With DFT (r2SCAN), we obtain for HfZr$_2$N in No. 71 a volume of 18.1 Å3/atom.
Calculations on LaPtBiO$_6$ in No. 149 with hybrid DFT (HSE06) (remark: without LO-TO splitting) yield a maximum zone-center phonon frequency (no LO-TO splitting) of 667 1/cm.
Calculations on PbFeO$_3$ in No. 221 with HSE12 yield a net magnetic moment μ of 0.80 μ_B/atom.
Calculations on V$_6$CN$_2$ in No. 162 with HISS+SOC yield a volume of 10.1 Å3/atom.
Calculations on KGeAs in No. 186 with DFT-PBEsol yield a heat of formation of -0.31 eV per atom.
Calculations on ordered CsSn$_{0.5}$Ge$_{0.5}$FBr$_2$ in No. 6 with PET-MAD-S 1.6+D3(BJ) (machine-learned potential) (remark: doubtful: the cell and its end members may not have kept one structure) yield an excess enthalpy over a mechanical mixture of P21/m CsSnFBr$_2$ and P21/m CsGeFBr$_2$ of 0.026 meV per atom.
Calculations on MnNi$_5$ in No. 65 with DFT (r2SCAN) (remark: without LO-TO splitting) yield a maximum zone-center phonon frequency (no LO-TO splitting) of 289 1/cm.
Calculations on CsKTe in No. 216 with DFT-PBEsol (remark: without LO-TO splitting) yield a maximum zone-center phonon frequency (no LO-TO splitting) of 85 1/cm.
With DFT (r2SCAN), we obtain for Cd$_2$HgSTe$_2$ in No. 156 a volume of 31.9 Å3/atom.
Calculations on W$_2$V$_3$C$_5$ in No. 187 with r²SCAN+rVV10 yield a volume of 9.7 Å3/atom.
With DFT (r2SCAN), we obtain for Cd$_3$Hg$_3$Se$_5$Te in No. 156 (biaxial ε$_∥$ = -1.5%, (10$\bar{1}$0) plane) a volume of 29.8 Å3/atom.
With CHGNet 0.3.0 (machine-learned potential), we obtain for Sc$_2$GaN$_3$ in No. 164 (biaxial ε$_∥$ = +0.5%, (0001) plane) a volume of 11.0 Å3/atom.
Calculations on Ti3Ta3Al2C4 in P-3m1 with optB88-vdW yield a volume of 13.0 Å3/atom.
With DFT-PBEsol, we obtain for RbYIn2F6 in R3 a theoretical direct gap E$_g$,dir of 3.368 eV.
With hybrid DFT (HSE06), we obtain for HfCoGe$_2$ in No. 129 (biaxial ε$_∥$ = +1.5%, (110) plane) a strain-induced change in total energy of 6.728 meV per atom and an average of the two in-plane principal stresses (tension taken as positive) of 4.533 GPa.
With DFT-PBEsol, we obtain for Ag$_3$SiF$_7$ in No. 8 (biaxial ε$_∥$ = +1.5%, (100) plane) a lowest zone-center optical phonon frequency (negative if imaginary) of 27.91 1/cm.
Calculations on InAl$_5$ in No. 123 with DFT (r2SCAN) yield a ρ(300 K) of 4.2 uOhm cm.
With DFT-PBEsol, we obtain for Co3Ga in I4/mmm an electronic density of states near the Fermi level (within about 0.4 eV) of 1.200 states/eV per atom, a near-E$_F$ spin polarization of -63.88 %, a maximum zone-centre vibrational frequency of the computational cell of 289.2 1/cm and a largest atomic spin magnetic moment of 1.705 μ_B.
With vdW-DF2, we obtain for ordered Al$_{0.75}$Ga$_{0.25}$O in No. 1 an excess enthalpy over a mechanical mixture of Imm2 GaO and Imm2 AlO of -37.66 meV per atom.
With DD-PBE0, we obtain for spinel CdAl$_2$O$_4$ ([110]–[001] shear strain: +1.5%) a theoretical band gap E$_g$ of 5.57 eV.
With hybrid DFT (HSE06), we obtain for Na2AuBi in Cmcm a heat of formation of -0.42 eV per atom.
Calculations on Cd$_6$S$_3$Se$_2$Te in No. 156 with Stillinger-Weber (force field) yield a G$_{VRH}$ of 32.19 GPa, an aggregate Young's modulus Y (VRH) of 80.76 GPa, an elastic stiffness coefficient c$_{11}$ of 98.39 GPa, an elastic stiffness coefficient c$_{12}$ of 34.10 GPa, an elastic stiffness coefficient c$_{13}$ of 30.79 GPa and an elastic stiffness coefficient c$_{33}$ of 105.5 GPa.
Calculations on Pb7SnSe8 in P4/mmm with PET-OMat-S (machine-learned potential) yield a heat of formation of -0.55 eV per atom.
Calculations on chalcopyrite CuGaSe$_2$ with DFT-PBEsol (remark: doubtful: the gap is so narrow that the bands may be crossed or inverted) yield a theoretical band gap E$_g$ of 0.12 eV. In experiments on it, the band gap is 1.67 eV (chalcopyrite, direct).
With hybrid DFT (HSE06), we obtain for PtPd$_2$Cu in No. 123 a volume of 14.3 Å3/atom.
With PET-MAD-S 1.6 (machine-learned potential), we obtain for SrTe$_2$ in No. 15 a volume of 36.6 Å3/atom.
Calculations on ordered Ga$_{0.75}$Al$_{0.25}$P$_{0.5}$Sb$_{0.5}$ in No. 156 with OFR2 yield a volume of 24.1 Å3/atom.
With DFT (LDA), we obtain for K4SeTe in R-3m a heat of formation of -1.18 eV per atom.
With DFT-PBEsol, we obtain for ErMnIr$_4$ in No. 216 (in the ErMnCo$_4$ lattice) a net magnetic moment μ of 1.15 μ_B/atom.
Calculations on Hf2TaC3 in I4/mmm with DFT-PBEsol yield a volume of 11.7 Å3/atom.
With DFT (r2SCAN), we obtain for B2 IrAl in Pm-3m (+2.25% biaxial strain in the (110) plane) a lowest zone-center optical phonon frequency (negative if imaginary) of 243.5 1/cm.
With MACE-MPA-0 (machine-learned potential), we obtain for PdNiF$_6$ in No. 148 ([0001]–[11$\bar{2}$0] shear strain: +0.75%) a lowest zone-center optical phonon frequency (negative if imaginary) of 122.1 1/cm.